Within transition-state theory on r2SCAN+rVV10, the reaction [C4H9S]* + Mo(NMe2)4 → NMe2* + [C4H9S]Mo(NMe2)3 (Mo(NMe2)4 = tetrakis(dimethylamido)molybdenum) at a full inhibitor layer of butanethiol (bound by BuSH → C4H9S* + ½ H2; 6.1 per nm²), less one molecule per cell, on pristine W(110) (in-plane cell area 1.48 nm², pressure of the gas 10 Pa) (remark: not checked against measurements; from a constrained structure, not a true saddle; the reference layer relaxed to a lower form; with estimated vibrations) is found to have a log10 of the pre-exponential factor for the reaction from the adsorbed state in s⁻¹ at 250 °C of 8.6 and a log10 of the first-order rate constant for reaction of the adsorbed species, in s⁻¹, at 250 °C of -42.5.
Within transition-state theory on r2SCAN+rVV10, the reaction [C4H11O3Si]H* + Hf(NMe2)4 → [C4H11O3Si]Hf(NMe2)3* + HNMe2 (Hf(NMe2)4 = tetrakis(dimethylamido)hafnium) at a full inhibitor layer of butyltrihydroxysilane (bound by Si(nBu)(OH)3 → SiC4H11O3* + ½ H2; 5.4 per nm²) on pristine Cu(111) (in-plane cell area 1.48 nm², pressure of the gas 10 Pa) (remark: not checked against measurements; from a constrained structure, not a true saddle; the reference layer relaxed to a lower form; with estimated vibrations) is found to have a log10 of the pre-exponential factor for the reaction from the adsorbed state in s⁻¹ at 250 °C of 9.9 and a log10 of the first-order rate constant for reaction of the adsorbed species, in s⁻¹, at 250 °C of -34.8.
Within transition-state theory on r2SCAN+rVV10, the reaction [C4H9Si]H* + Ru(EtCp)2 → [C4H9Si]Ru(EtCp)* + EtCpH (Ru(EtCp)2 = bis(ethylcyclopentadienyl)ruthenium) at a full inhibitor layer of butylsilane (bound by SiH3(nBu) → SiC4H10* + H2; 6.3 per nm²), less one molecule per cell, on bare Ru(0001) (1.57 nm² cell, gas at 10 Pa) (remark: not checked against measurements; from a constrained structure, not a true saddle; the reference layer relaxed to a lower form; with estimated vibrations) is found to have a log10 of the pre-exponential factor for the reaction from the adsorbed state in s⁻¹ at 250 °C of 12.8 and a log10 of the first-order rate constant for reaction of the adsorbed species, in s⁻¹, at 250 °C of -68.2.
Within transition-state theory on r2SCAN+rVV10, the reaction Hf(NO3)4 → Hf(NO3)3* + NO3* at a full inhibitor layer of acetic acid (bound by AcOH + OH* → C2H3O2* + H2O; 6.7 per nm²), less one molecule per cell, on amorphous HfO2 with 6.7 OH/nm² (in-plane cell area 1.19 nm², pressure of the gas 10 Pa) (remark: not checked against measurements; an unconfirmed saddle; one patch of a glass that a learned potential made; with estimated vibrations) is found to have a log10 of the pre-exponential factor for the reaction from the adsorbed state in s⁻¹ at 250 °C of 13.8 and a log10 of the first-order rate constant for reaction of the adsorbed species, in s⁻¹, at 250 °C of -3.0.
Within transition-state theory on r2SCAN+rVV10, the reaction O-[C6H11]* + Ru(EtCp)2 → O-Ru(EtCp)* + [C6H11]EtCp (Ru(EtCp)2 = bis(ethylcyclopentadienyl)ruthenium) at a full inhibitor layer of 3-hexyne (bound by hexyne + H* → C6H11*; 3.1 per nm²) on O-terminated TiN(111) with 1 ML O on the sites of the next N layer and H on 1/3 of the O atoms (in-plane cell area 1.62 nm², pressure of the gas 10 Pa) (remark: not checked against measurements; from a constrained structure, not a true saddle; other bonds change too; with estimated vibrations) is found to have a log10 of the pre-exponential factor for the reaction from the adsorbed state in s⁻¹ at 250 °C of 13.5 and a log10 of the first-order rate constant for reaction of the adsorbed species, in s⁻¹, at 250 °C of -52.6.